{"formula": "Ga₂O₃ with an amorphous structure", "case": "O atom (bonded to 3 Ga; 2.36 Å from the defect) at an O vacancy (charge +2; the missing O was bonded to 3 Ga; nearest metals Ga at 2.1 Å, Ga at 2.2 Å, Ga at 3.0 Å, Ga at 3.1 Å and Ga at 3.3 Å)", "xc": "r²SCAN", "remark": "not checked against measurements; a learned potential made the glass; without the cell's charged background, about 0.2 eV higher per unit of positive charge; with the core hole its sign may differ", "initial-state O 1s core-level binding energy shift relative to the O average in the defect-free film [eV]": 0.95, "initial-state chemical shift of the O 1s XPS binding energy from the same atom's defect-free value [eV]": 0.80}
{"formula": "underdense amorphous InGaZnO₄ of density 5.53 g/cm³", "case": "O atom (bonded to 2 Ga and 1 Zn; 2.88 Å from the defect) at an O vacancy with one H 2.5 Å away (charge -1; as H on metal; the missing O was bonded to 4 In; the metals nearest to the vacant site are In at 1.9 Å, In at 2.0 Å, In at 2.5 Å, In at 2.7 Å and Ga at 3.6 Å)", "xc": "r²SCAN", "remark": "not checked against measurements; a learned potential made the glass; metals trap two of the electrons, and in HSE06 such forms are almost never as stable as charge +1; includes a lasting rearrangement of the glass; without the cell's charged background, about 0.2 eV higher per unit of positive charge; with the core hole its sign may differ", "initial-state O 1s core-level binding energy shift relative to the O average in the defect-free film [eV]": -0.03, "initial-state chemical shift of the O 1s XPS binding energy from the same atom's defect-free value [eV]": -0.11}
{"formula": "amorphous In-Ga mixed oxide with a molar In-to-Ga ratio of 1:5", "case": "O atom (bonded to 3 Ga; 3.23 Å from the defect) at an O vacancy holding one H (charge -1; as H on metal; the missing O was bonded to 3 Ga; nearest metals Ga at 1.4 Å, Ga at 1.9 Å, Ga at 2.0 Å, Ga at 3.2 Å and Ga at 3.5 Å)", "xc": "r²SCAN", "remark": "not checked against measurements; a learned potential made the glass; metals trap two of the electrons, and in HSE06 such forms are almost never as stable as charge +1; without the cell's charged background, about 0.2 eV higher per unit of positive charge; with the core hole its sign may differ", "initial-state O 1s core-level binding energy shift relative to the O average in the defect-free film [eV]": 0.24, "initial-state chemical shift of the O 1s XPS binding energy from the same atom's defect-free value [eV]": 0.01}
{"formula": "amorphous Ga-Zn oxide (Ga:Zn = 2:1)", "case": "O atom (bonded to 3 Ga and 1 Zn; 3.59 Å from the defect) at an O vacancy (charge +2; the missing O was bonded to 3 Ga; nearest metals Ga at 2.7 Å, Ga at 2.7 Å, Ga at 3.3 Å, Zn at 3.3 Å and Ga at 3.3 Å)", "xc": "r²SCAN", "remark": "not checked against measurements; a learned potential made the glass; without the cell's charged background, about 0.2 eV higher per unit of positive charge; with the core hole its sign may differ", "initial-state O 1s core-level binding energy shift relative to the O average in the defect-free film [eV]": 0.08, "initial-state chemical shift of the O 1s XPS binding energy from the same atom's defect-free value [eV]": -0.36}
{"formula": "non-crystalline In–Ga–Zn oxide with [In]:[Ga]:[Zn] = 1:4:1", "case": "O atom (bonded to 1 In and 2 Ga; 3.03 Å from the defect) at interstitial H (charge +1; as a hydroxyl; nearest metals Ga at 2.4 Å, Ga at 2.4 Å, Ga at 2.8 Å, Zn at 3.0 Å and Ga at 3.1 Å)", "xc": "r²SCAN", "remark": "not checked against measurements; a learned potential made the glass; without the cell's charged background, about 0.2 eV higher per unit of positive charge; with the core hole its sign may differ", "initial-state O 1s core-level binding energy shift relative to the O average in the defect-free film [eV]": -0.11, "initial-state chemical shift of the O 1s XPS binding energy from the same atom's defect-free value [eV]": 0.06}
{"formula": "amorphous In-Ga-Zn oxide (In:Ga:Zn = 1:3:6)", "case": "O atom (bonded to 1 Ga and 2 Zn; 3.60 Å from the defect) at an O vacancy (charge 0; the missing O was bonded to 1 Ga and 3 Zn; nearest metals Zn at 1.7 Å, Zn at 1.7 Å, Zn at 1.9 Å, Ga at 2.1 Å and Ga at 3.3 Å)", "xc": "r²SCAN", "remark": "not checked against measurements; a learned potential made the glass; with the core hole its sign may differ", "initial-state O 1s core-level binding energy shift relative to the O average in the defect-free film [eV]": -0.50, "initial-state chemical shift of the O 1s XPS binding energy from the same atom's defect-free value [eV]": -0.12}
{"formula": "amorphous In-Ga-Zn oxide (In:Ga:Zn = 1:3:2)", "case": "O atom (neighbours Ga at 1.91 Å (which has 4 O), Zn at 1.96 Å (4 O), Zn at 2.11 Å (4 O), In at 2.20 Å (5 O); 2.18 Å from the defect) at an O vacancy (charge +2; the missing O was bonded to 3 Ga and 1 Zn; nearest metals Ga at 2.1 Å, Ga at 2.3 Å, Ga at 2.3 Å, Zn at 2.4 Å and Ga at 3.0 Å)", "xc": "r²SCAN", "remark": "not checked against measurements; a learned potential made the glass; without the cell's charged background, about 0.2 eV higher per unit of positive charge; with the core hole its sign may differ", "initial-state O 1s core-level binding energy shift relative to the O average in the defect-free film [eV]": 0.89, "initial-state chemical shift of the O 1s XPS binding energy from the same atom's defect-free value [eV]": 0.92}
{"formula": "non-crystalline In–Ga–Zn oxide with [In]:[Ga]:[Zn] = 10:1:1", "case": "O atom (bonded to 2 In and 1 Zn; 3.30 Å from the defect) at an O vacancy holding one H (charge -1; as H on metal; the missing O was bonded to 3 In and 1 Zn; nearest metals In at 2.1 Å, In at 2.1 Å, Zn at 2.2 Å, In at 2.6 Å and Zn at 3.7 Å)", "xc": "r²SCAN", "remark": "not checked against measurements; a learned potential made the glass; it may ionize in a larger cell; metals trap two of the electrons, and in HSE06 such forms are almost never as stable as charge +1; without the cell's charged background, about 0.2 eV higher per unit of positive charge; with the core hole its sign may differ", "initial-state O 1s core-level binding energy shift relative to the O average in the defect-free film [eV]": -0.72, "initial-state chemical shift of the O 1s XPS binding energy from the same atom's defect-free value [eV]": -0.23}
{"formula": "non-crystalline In–Ga–Zn oxide with [In]:[Ga]:[Zn] = 2:1:2", "case": "O atom (bonded to 3 In and 1 Zn; 3.63 Å from the defect) at interstitial H (charge +1; as a hydroxyl; nearest metals Zn at 2.5 Å, In at 2.7 Å, Zn at 2.7 Å, In at 2.8 Å and In at 3.5 Å)", "xc": "r²SCAN", "remark": "not checked against measurements; a learned potential made the glass; includes a lasting rearrangement of the glass; without the cell's charged background, about 0.2 eV higher per unit of positive charge; with the core hole its sign may differ", "initial-state O 1s core-level binding energy shift relative to the O average in the defect-free film [eV]": 0.64, "initial-state chemical shift of the O 1s XPS binding energy from the same atom's defect-free value [eV]": 0.12}
{"formula": "non-crystalline In–Ga–Zn oxide with [In]:[Ga]:[Zn] = 3:2:1", "case": "O atom (bonded to 3 In and 1 Ga; 2.93 Å from the defect) at an O vacancy (charge 0; the missing O was bonded to 1 In and 2 Ga; nearest metals In at 1.7 Å, Ga at 1.8 Å, Ga at 2.6 Å, Ga at 3.1 Å and In at 3.8 Å)", "xc": "r²SCAN", "remark": "not checked against measurements; a learned potential made the glass; with the core hole its sign may differ", "initial-state O 1s core-level binding energy shift relative to the O average in the defect-free film [eV]": 0.43, "initial-state chemical shift of the O 1s XPS binding energy from the same atom's defect-free value [eV]": -0.15}
{"formula": "amorphous In-Zn mixed oxide with a molar In-to-Zn ratio of 2:1", "case": "O atom (bonded to 2 In and 2 Zn; 3.08 Å from the defect) at an O vacancy holding one H (charge -1; as H on metal; the missing O was bonded to 3 In and 1 Zn; nearest metals In at 1.8 Å, In at 2.3 Å, Zn at 2.7 Å, In at 3.7 Å and In at 3.8 Å)", "xc": "r²SCAN", "remark": "not checked against measurements; a learned potential made the glass; it may ionize in a larger cell; metals trap two of the electrons, and in HSE06 such forms are almost never as stable as charge +1; without the cell's charged background, about 0.2 eV higher per unit of positive charge; with the core hole its sign may differ", "initial-state O 1s core-level binding energy shift relative to the O average in the defect-free film [eV]": -0.35, "initial-state chemical shift of the O 1s XPS binding energy from the same atom's defect-free value [eV]": -0.14}
{"formula": "non-crystalline In–Ga–Zn oxide with [In]:[Ga]:[Zn] = 2:3:1", "case": "O atom (bonded to 1 Ga and 2 Zn; to 1 Ga and 3 Zn without the defect; 3.55 Å from the defect) at interstitial H (charge -1; as a hydroxyl; nearest metals In at 2.3 Å, Ga at 2.5 Å, Ga at 2.6 Å, Ga at 2.7 Å and Zn at 3.0 Å)", "xc": "r²SCAN", "remark": "not checked against measurements; a learned potential made the glass; metals trap two of the electrons, and in HSE06 such forms are almost never as stable as charge +1; includes a lasting rearrangement of the glass; without the cell's charged background, about 0.2 eV higher per unit of positive charge; with the core hole its sign may differ", "initial-state O 1s core-level binding energy shift relative to the O average in the defect-free film [eV]": -0.28, "initial-state chemical shift of the O 1s XPS binding energy from the same atom's defect-free value [eV]": -0.71}
{"formula": "amorphous In-Ga mixed oxide with a molar In-to-Ga ratio of 1:2", "case": "O atom (bonded to 1 In and 2 Ga; 2.43 Å from the defect) at interstitial H (charge +1; as a hydroxyl; nearest metals Ga at 2.3 Å, Ga at 2.4 Å, In at 2.5 Å, Ga at 3.0 Å and In at 3.0 Å)", "xc": "r²SCAN", "remark": "not checked against measurements; a learned potential made the glass; without the cell's charged background, about 0.2 eV higher per unit of positive charge; with the core hole its sign may differ", "initial-state O 1s core-level binding energy shift relative to the O average in the defect-free film [eV]": -0.70, "initial-state chemical shift of the O 1s XPS binding energy from the same atom's defect-free value [eV]": -0.21}
{"formula": "amorphous In-Zn mixed oxide with a molar In-to-Zn ratio of 1:2", "case": "O atom (bonded to 3 In and 1 Zn; 3.19 Å from the defect) at an O vacancy (charge 0; the missing O was bonded to 1 In and 3 Zn; nearest metals Zn at 1.6 Å, In at 1.6 Å, Zn at 2.2 Å, Zn at 2.8 Å and In at 3.3 Å)", "xc": "r²SCAN", "remark": "not checked against measurements; a learned potential made the glass; it may ionize in a larger cell; with the core hole its sign may differ", "initial-state O 1s core-level binding energy shift relative to the O average in the defect-free film [eV]": -0.03, "initial-state chemical shift of the O 1s XPS binding energy from the same atom's defect-free value [eV]": -0.26}
{"formula": "amorphous Ga-Zn mixed oxide with a molar Ga-to-Zn ratio of 5:1", "case": "O atom (bonded to 2 Ga and 1 Zn; 2.84 Å from the defect) at interstitial H (charge -1; as H on metal; nearest metals Ga at 1.5 Å, Ga at 2.4 Å, Ga at 2.6 Å, Ga at 3.0 Å and Ga at 3.1 Å)", "xc": "r²SCAN", "remark": "not checked against measurements; a learned potential made the glass; usually not the lowest form at this charge; without the cell's charged background, about 0.2 eV higher per unit of positive charge; with the core hole its sign may differ", "initial-state O 1s core-level binding energy shift relative to the O average in the defect-free film [eV]": -0.62, "initial-state chemical shift of the O 1s XPS binding energy from the same atom's defect-free value [eV]": -0.20}
{"formula": "amorphous In-Ga-Zn oxide (In:Ga:Zn = 1:2:1)", "case": "O atom (bonded to 1 In and 2 Ga; 3.05 Å from the defect) at an O vacancy (charge +2; the missing O was bonded to 2 In and 1 Ga; nearest metals Ga at 2.4 Å, In at 2.4 Å, In at 2.4 Å, Zn at 3.0 Å and In at 3.6 Å)", "xc": "r²SCAN", "remark": "not checked against measurements; a learned potential made the glass; without the cell's charged background, about 0.2 eV higher per unit of positive charge; with the core hole its sign may differ", "initial-state O 1s core-level binding energy shift relative to the O average in the defect-free film [eV]": 0.04, "initial-state chemical shift of the O 1s XPS binding energy from the same atom's defect-free value [eV]": 0.25}